Simulation summary

Compound, Case, Functional, Remark, Result
CH3CH(CH3)OH adsorbed on PF3-precovered Ru(0001) with 2.9 PF3 per nm², 1.02 nm² surface supercell, rev-vdW-DF2, -, net Bader charge on the adsorbate 0.09 e; work function change on adsorption -0.74 eV; highest harmonic wavenumber of the adsorbate 3534 cm-1
CH3CH2CH2C adsorbed on Rh(100), -, rev-vdW-DF2, -, net Bader charge on the adsorbate -0.32 e; work function change on adsorption (one adsorbate per 1.16 nm²) -0.52 eV; highest harmonic wavenumber of the adsorbate 3011 cm-1
MoH2Cp2 adsorbed on Mo(110) precovered with 11.4 O per nm², 1.75 nm² surface supercell, rev-vdW-DF2, "an adsorbate's ring lies on the surface, and has nearly left its metal; the layer has a lower arrangement that the search missed", net Bader charge on the adsorbate -0.17 e; work function change on adsorption -1.20 eV